HSE predicts that a Si dangling bond (backed by one Ge, one O and one Si) with added O near the interface of HfO2/SiO2 on Si0.5Ge0.5(001) strained to Si (d = 0.6 Å into Si0.5Ge0.5, measured from interface 1 (SiO2 on the upper (001) face of Si0.5Ge0.5)) (remark: one site in one model; shallow levels aren't counted; a lower structure may be missing; the passivant also bonds to other atoms) has a lowest-energy charge state over the entire Si0.5Ge0.5 bandgap of -1 e.
HSE gives O interstitial near the interface of SiO2 and Si0.5Ge0.5(001) strained to Si (8.6 Å into the Si0.5Ge0.5 from interface 1, bonded to 2 Si at charge 0) (remark: one site in one model; shallow levels aren't counted) a lowest-energy charge state over the entire Si0.5Ge0.5 bandgap of 0.00 e.